Computed values

MgZn3Hg2Te2Se4 (Cm, monoclinic); r²SCAN; hole effective mass mh* harmonically averaged over directions 0.254 mₑ
Ag2GeSTe2 (Cmc2_1, orthorhombic); optB88-vdW (remark: doubtful: it includes the strain energy of another functional's geometry); heat of formation -0.04 eV/atom
Ti4In intermetallic (Immm, orthorhombic); PET-OMat-S (machine-learned potential); heat of formation -0.08 eV/atom
chromium iron silicide (CrFeSi2) (Fm-3m, cubic); LDA (remark: doubtful); atomic volume 10.6 Å³/atom
rubidium potassium copper carbide (RbKCu2C4) (Pmmm, orthorhombic), superlattice with a 2 + 2 repeat; GGA-PBEsol; heat of formation 0.38 eV/atom
Sr3MgSe4 (P4/mmm); GGA-PBEsol; atomic volume 27.8 Å³/atom
Rb2MnBr2Cl2 (I4/mmm), 1 + 1 superlattice; LDA (remark: not the ground state); atomic volume 28.1 Å³/atom
Hf2TiN (Cmmm); HISS; calculated energy band gap 0.00 eV
Ni3Pt intermetallic (I4/mmm, tetragonal); PBEsol+DMFT; largest long-lived d-shell local moment in the paramagnetic state 0.312 μ_B; maximum equal-time d-shell moment 1.053 μ_B; effective mass enhancement 1.923
Hf2Zr2CN2 (I-4m2), 1 + 1 superlattice; GGA-PBEsol; atomic volume 13.6 Å³/atom
SrPtSnSiGe (P4mm), 1 + 1 superlattice; revTPSS; DOS near EF (about ±0.4 eV) 0.300 states/eV per atom
B82-Zr2Al; rVV10 (remark: doubtful: it includes the strain energy of another functional's geometry); heat of formation -0.35 eV/atom